[PBE] hexagonal close-packed magnesium: c-axis resistivity–mean free path product = 8.889 10⁻¹⁶ Ω m²
[PBEsol] indium in #139: c-axis resistivity–mean free path product = 7.182 10⁻¹⁶ Ω m²
[PBE] Li5Mg in #189: c-axis resistivity–mean free path product = 10.39 10⁻¹⁶ Ω m², ΔH_mix from the P63/mmc end members Mg and Li = -23.61 meV/atom
[PBEsol] AlIn in #123: c-axis resistivity–mean free path product = 5.011 10⁻¹⁶ Ω m²
[PBE] CoFe in #166: c-axis resistivity–mean free path product = 7.597 10⁻¹⁶ Ω m²
[PBEsol] Cu3ZnPd2 in #164: c-axis resistivity–mean free path product = 8.761 10⁻¹⁶ Ω m²
[PBEsol] AlB2-type TiB2 in P6/mmm: c-axis resistivity–mean free path product = 26.43 10⁻¹⁶ Ω m²
[AM05] TcNi in #123: c-axis resistivity–mean free path product = 4.780 10⁻¹⁶ Ω m²
[PBEsol] L10 AgAu: c-axis resistivity–mean free path product = 9.788 10⁻¹⁶ Ω m², ΔH_mix from the Fm-3m end members Au and Ag = -62.82 meV/atom
[vdW-DF-C09] Li2Mg in #139: c-axis resistivity–mean free path product = 10.01 10⁻¹⁶ Ω m²
[PBE] nickel monoaluminide in #166: c-axis resistivity–mean free path product = 7.434 10⁻¹⁶ Ω m²
[PBE+D3(BJ)] AlCu in #123: c-axis resistivity–mean free path product = 6.594 10⁻¹⁶ Ω m²
[LAK] LiAg in #123: c-axis resistivity–mean free path product = 10.42 10⁻¹⁶ Ω m²
[PBE] gold in #166: c-axis resistivity–mean free path product = 8.436 10⁻¹⁶ Ω m²
[LDA (VWN)] IrPt in P4/mmm: c-axis resistivity–mean free path product = 3.564 10⁻¹⁶ Ω m²
[PBEsol] α-molybdenum disilicide in #139: c-axis resistivity–mean free path product = 42.17 10⁻¹⁶ Ω m²